Calculated properties

formula; system; method; remark; In 3d XPS binding energy shift vs. the mean over In atoms in the defect-free film [eV]
InGaZnO4 (amorphous); "In atom (with a share of the trapped electrons; neighbours O at 2.09, 2.18, 2.28 and 2.44 Å; nearest metal Zn at 2.54 Å; 4.86 Å from the defect) at an O vacancy holding one H (charge -1; as H on metal; the missing O was bonded to 1 Ga and 3 Zn; nearest metals Zn at 1.8 Å, Zn at 1.9 Å, Zn at 2.0 Å, Ga at 3.0 Å and In at 3.3 Å)"; r2SCAN ΔSCF; "not checked against measurements; a learned potential made the glass; it may ionize in a larger cell; metals trap two of the electrons, and in HSE06 such forms are almost never as stable as charge +1; without the cell's charged background, about 0.2 eV higher per unit of positive charge"; -0.79